1. SrSiO3 [Pna21], (010) surface plane, 11.3 Å film: r2SCAN+D3(BJ)-ATM E_vac − E_CBM 1.13 eV
2. Mg3CdSn2O6 [Pm], Cu_{Sn} (4-fold site), 1 in 4: AM05 M_tot per cell 1 Bohr magnetons, maximum atom-resolved spin moment 0.466 Bohr magnetons
3. V5Se4 [I4/m]: r2SCAN-L N(E) within ~0.4 eV of E_F 0.769 states/eV per atom
4. Sc3NiZn2 [Cmmm], (010) surface, 13.7 Å film: optB88-vdW (remark: doubtful) N(E) within ~0.2 eV of E_F 0.809 states/eV per atom
5. CsLiTeBr2Cl4 [C2]: PBEsol E_f -1.24 eV/atom
6. Ti6MoCo5 [Cmmm]: EAM (force field) lowest zone-centre optic mode frequency (negative when imaginary) 39.35 1/cm
7. MgLaNi2As2 [P-3m1], (11-20) surface plane, 8.2 Å film: r2SCAN+rVV10 E_vac − E_F 3.84 eV
8. Ba5Bi2O2 [C2/m], (010) surface plane, 8.3 Å film: HISS (remark: doubtful: it includes the strain energy of another functional's geometry) surface energy per unit area 0.47 J m-2
9. Cd3Zn2SeTe2S2 [Pm]: LDA (remark: doubtful: it includes the strain energy of another functional's geometry) alloy formation enthalpy from the R3m parent compounds Cd3Zn2SeTe4 and Cd3Zn2SeS4 29.22 meV/atom
10. YCuP [P-6m2], (11-20) surface, 5.8 Å film: r2SCAN+SOC surface energy per unit area 1.54 J m-2
11. KCrO2 [P63/mmc], (11-20) surface plane, 6.1 Å film: HSE06 (remark: not the ground state) surface energy per unit area 1.01 J m-2
12. Mn3C2 [R-3c], (0001) surface plane, 4.4 Å film: r2SCAN calculated VBM–CBM gap 0.00 eV
13. NbW3 [Fm-3m], (110) surface plane, 6.7 Å film: WC E_vac − E_F 4.56 eV
14. Pd3Ni [P4/mmm], V_{Pd}[0] (next to 12 Pd), 32-atom cell: r2SCAN N(E) within ~0.4 eV of E_F 1.002 states/eV per atom, spin polarization near E_F -52.47 %, M_tot per cell 15.19 Bohr magnetons, maximum atom-resolved spin moment 1.123 Bohr magnetons
15. Y5Si3 [P63/mcm], Au_{Si}, 1 in 12: HSEsol N(E) within ~0.4 eV of E_F 0.517 states/eV per atom
16. NiAs-type BaO [P63/mmc], (11-20) surface, 15.0 Å film: r2SCAN+rVV10 valence band maximum below the vacuum level 2.17 eV [expt.: BaO (Fm-3m): ionisation energy 5 eV (photoemission threshold)]